DFT results

formula, case, theory, remark, base-10 logarithm of the reverse rate coefficient in s⁻¹ at 250 °C, lg of the reactive collision probability at the surface at 250 °C
bare Cu(111), "reaction C8H18O3P* + H2O → OctPO3H2 + OH* at a full inhibitor layer of octylphosphonic acid (bound by OctPO3H2 → PC8H18O3* + ½ H2; 5.4 per nm²), 1.48 nm² cell, gas at 10 Pa", transition-state theory on optB88-vdW//r²SCAN+rVV10, r2SCAN+rVV10 missed its lab check on layers' densities and losses; a higher saddle may lie on the way; an unconfirmed saddle; other bonds change too; with estimated vibrations, 12.9, -12.5